Simulation summary

the surface reaction NH3_ads → NH2_ads + H_ads on Mo(110) with 7.1 × 10¹⁴ cm⁻² of preadsorbed CO (simulation cell of 1.12 nm² in the surface plane) was studied in harmonic transition-state theory on RPBE//rev-vdW-DF2 (remark: the layer rearranges into a higher form than its reference, and a lower one may exist; any barrier to entering the layer is left out), where its log₁₀ of the reaction probability per gas-surface collision at 300 °C, without blocking by the layer equals -7.0.
Within harmonic transition-state theory on optB88-vdW//rev-vdW-DF2, O2* → 2 O* on O-precovered Ru(0001) (5.9 O/nm²) (simulation cell of 1.02 nm² in the surface plane) (remark: the same calculation in rev-vdW-DF2 missed its lab check on clean surfaces' barriers; any barrier to entering the layer is left out; no saddle, as the path falls straight to the products) is found to have a log₁₀ of the reaction probability per gas-surface collision at 300 °C, without blocking by the layer of 0.0.